Computed values

formula	symmetry	system	functional	result
GaBP2	#115	-	revPBE	polycrystalline shear modulus in the Voigt-Reuss-Hill approximation 77.77 GPa; polycrystalline Young's modulus (Hill) 185.4 GPa; stiffness matrix element C11 210.4 GPa; stiffness matrix element C12 24.01 GPa; stiffness matrix element C13 57.58 GPa
CuAgCl2	P-4m2	at 4 GPa	PBE0	theoretical smallest valence-to-conduction band gap at the same k-point 2.744 eV